First-principles data

r²SCAN run on Ta2NbW (space group Fm-3m) finished: number of electrons in occupied 5d states per Ta atom = 4.0, centre of gravity of the occupied Ta 5d states with respect to the Fermi energy = -1.86 eV, number of electrons in occupied 4d states per Nb atom = 4.3, centre of gravity of the occupied Nb 4d states with respect to the Fermi energy = -1.81 eV, number of electrons in occupied 5d states per W atom = 5.0, centre of gravity of the occupied W 5d states with respect to the Fermi energy = -1.92 eV
r²SCAN run on Cs2ZnRu(CN)6 (space group Fm-3m, no. 225) finished: number of electrons in occupied 2p states per C atom = 2.5, occupied C 2p band center relative to the valence band maximum = -3.62 eV, number of electrons in occupied 2p states per N atom = 3.8, occupied N 2p band center relative to the valence band maximum = -3.52 eV
r2SCAN+rVV10 run on NaMn2GaSe4 (space group Pmn2_1, no. 31) finished: magnitude of the Mn quadrupole coupling constant = 12.7 MHz, highest nuclear quadrupole resonance frequency of manganese = 3.63 MHz, principal component of the electric field gradient at the gallium site = 0.42 ×10²¹ V/m², η_Q(Ga) = 0.85, magnitude of the Ga quadrupole coupling constant = 1.74 MHz, highest nuclear quadrupole resonance frequency of gallium = 0.970 MHz
r2SCAN+rVV10 shifted to the HSE06 gap run on C10H13NO (space group P1) finished: refractive index in the long-wavelength limit = 1.69, electronic contribution to the dielectric constant = 2.86, refractive index at a wavelength of 589 nm = 1.72, Δn(λ → ∞) = 0.135, birefringence value (Δn) at λ = 589 nm = 0.154, Abbe number V_d = 31
r²SCAN run on MgIr4Sn6 (space group I-42m, no. 121) finished: density of states at the Fermi energy including spin-orbit interaction = 0.17 per eV per atom
r²SCAN run on Sc4HfZr3 (space group C2/m, no. 12) finished: enthalpy of formation = 0.06 eV atom⁻¹
r²SCAN run on Eu3BiV4O16 (space group C222, no. 21) finished: electron effective mass along a = 13 m_e
r²SCAN run on Sr2CmRuO6 (space group P2_1/c, no. 14) finished: enthalpy of formation = -2.63 eV atom⁻¹
r²SCAN run on Li3Ga(BO3)2 (space group P-1, no. 2) finished: electron effective mass at 14° from [1−1−1] = 0.54 m_e, electron effective mass m* along a direction tilted 23° from the reciprocal axis a* = 0.65 m_e, electron effective mass at 14° from [01−1] = 0.78 m_e
r2SCAN+U run on CsBa2Co2F11 (space group I-4m2, no. 119) finished: magnitude of the Co quadrupole coupling constant = 232 MHz, highest nuclear quadrupole resonance frequency of cobalt = 49.5 MHz
r²SCAN run on LiLuSe2 (space group R-3m, no. 166) finished: DOS effective mass m_d* of the conduction band = 1.2 m_e, effective density of states in the conduction band at 300 K = 3.2e+19 per cm³, gap to the next-higher conduction band = 2.51 eV, m_h* = 0.78 m_e, hole DOS effective mass = 2.4 m_e, effective valence band density of states (300 K) = 9.3e+19 per cm³
r2SCAN+U shifted to the HSE06 gap run on Fe2O(PO4) (space group C2/c, no. 15) finished: index of refraction at 7° to the a-axis for a wavelength of 589 nm = 1.42, index of refraction for b-polarized light (589 nm) = 1.46, RI at 589 nm (close to the ab-plane normal) = 2.06
r²SCAN run on Ca5Pd2In (space group I4/mcm, no. 140) finished: D(E_F) = 0.28 per eV per atom
r2SCAN+U run on NiSb3(PO4)6 (space group R3, no. 146) finished: magnitude of the spin contribution to the nickel magnetic moment in the presence of SOC = 2.18 μ_B, total spin moment M_spin with spin–orbit coupling (SOC) = 2.99 μB per formula unit
r²SCAN run on Sr3Mg2Al7 (space group R-3m) finished: ε′(633 nm) = -6.5, optical dielectric constant (imaginary part, 633 nm) = 23
r²SCAN run on Zr2Ni4AlSi3 (space group P-4m2) finished: plasma energy = 4.37 eV, rms band velocity at the Fermi level = 4.89 ×10⁵ m/s, λ × ρ_0 = 13.3 ×10⁻¹⁶ Ω m², lowest plasma frequency ω_p = 3.85 eV, maximum plasma energy ħω_p = 4.61 eV, product of bulk resistivity and mean free path (ρ_0λ) along the optimal axis = 11.6 ×10⁻¹⁶ Ω m²